DFT results

| Formula | Symmetry | Case | experimental value | Theory | Remark | Result |
|---|---|---|---|---|---|---|
| triclinic Cd<sub>4</sub>Hg<sub>2</sub>MgZnTe<sub>8</sub> | P1 | - | - | vdW-DF3-opt1 | - | volume 33.8 Å³ per atom |
| tetragonal GeTe<sub>2</sub> | I-4 | Al dopant on a Ge site, 1/10 substitution | - | DFT-PBEsol | - | lattice parameter a 5.753 Å; unit-cell parameter c 11.25 Å; average distance from the impurity site to the 4 nearest atoms 2.632 Å; change in average atomic volume -1.171 % |
| orthorhombic Pb<sub>3</sub>SnTe<sub>4</sub> | Cmmm | neutral vacancy on the Te sublattice (next to 5 Pb and 1 Sn), calculated in a cell of 32 atoms | - | DFT (r2SCAN) | - | calculated widest band gap in the vicinity of the Fermi level 0.396 eV; calculated ε(lowest unoccupied) − ε(highest occupied) 0.396 eV |
| alpha-cristobalite GeO2 | P41212 | (101) surface, 8.2 Å film | bulk GeO2 (rutile, P42/mnm): band gap = 4.68 eV | HISS | - | calculated electronic band gap 6.29 eV |
| tetragonal ordered Ta<sub>2.5</sub>Nb<sub>0.5</sub>Si<sub>2</sub> | P4/m | - | - | DFT (r2SCAN) | - | heat of formation -0.60 eV/atom |
| rhombohedral LaRh<sub>2</sub>CoGa<sub>4</sub> | R-3m | neutral Ga-on-La antisite defect, calculated in a cell of 32 atoms | - | DFT (r2SCAN) | - | average outward relaxation of the first-neighbor shell around the defect -0.113 Å; maximum host-atom displacement 0.123 Å |
| orthorhombic TlI<sub>3</sub> | Pnma | (010) facet, thickness t = 12.4 Å | - | hybrid DFT (HSE06) | - | E<sub>surf</sub> 0.03 J/m^2 |
| monoclinic ordered NbAs<sub>0.5</sub>P<sub>0.5</sub> | C2 | neutral vacancy on the As sublattice (site 2 of 2), relative to the pure elements, supercell of 36 atoms | - | BEEF-vdW | doubtful: it includes the strain energy of another functional's geometry | E<sub>f</sub> 3.39 eV |
| monoclinic ordered Mg<sub>0.5</sub>Cd<sub>0.5</sub>Te | Cm | (010) facet, thickness t = 4.6 Å | - | BLYP | - | ionization potential 5.28 eV |
| tetragonal Ca<sub>2</sub>InBiN | P4/mmm | neutral vacancy on the N sublattice, relative to the pure elements, supercell of 30 atoms | - | DFT-PBEsol | - | E<sub>f</sub> 0.19 eV |
| tetragonal Hf<sub>2</sub>Al | I4/mcm | Si dopant on an Al site, 12.5% Si substitution | - | rVV10 | - | D(E) averaged from about 0.4 eV below to about 0.4 eV above E<sub>F</sub> 1.049 states/eV per atom |
| hexagonal NaLa<sub>2</sub>C<sub>3</sub>O<sub>9</sub>F | P-6m2 | P dopant on an O site (3-fold site), 1/27 substitution | - | hybrid DFT (HSE06) | - | calculated widest band gap in the vicinity of the Fermi level 2.077 eV; calculated ε(lowest unoccupied) − ε(highest occupied) 1.991 eV; total spin magnetic moment of the cell 1 Bohr magnetons; largest single-site spin moment (m<sub>max</sub>) 0.238 Bohr magnetons |
| pyrochlore Sc<sub>2</sub>Si<sub>2</sub>O<sub>7</sub> | Fd-3m | La dopant on a Sc site, 1/8 substitution | - | DFT-PBEsol | - | calculated widest band gap in the vicinity of the Fermi level 3.932 eV; calculated ε(lowest unoccupied) − ε(highest occupied) 3.932 eV |
| monoclinic BaLaSi<sub>2</sub> | P2<sub>1</sub>/m | Hf dopant on a Ba site, 1/8 substitution | - | mBEEF | doubtful: it includes the strain energy of another functional's geometry | substitutional energy 1.60 eV |
| trigonal ordered SnS<sub>1.2</sub>Se<sub>0.8</sub> | P3m1 | neutral vacancy on the S sublattice (site 5 of 6), calculated in a cell of 45 atoms | - | r²SCAN+D3(BJ) | - | average outward relaxation of the first-neighbor shell around the defect 0.095 Å; maximum host-atom displacement 0.620 Å |
| monoclinic Sc<sub>4</sub>In<sub>2</sub>AlN<sub>7</sub> | C2/m | neutral Sc-on-In antisite defect, calculated in a cell of 42 atoms | - | DFT (r2SCAN) | - | average outward relaxation of the first-neighbor shell around the defect -0.048 Å; maximum host-atom displacement 0.066 Å |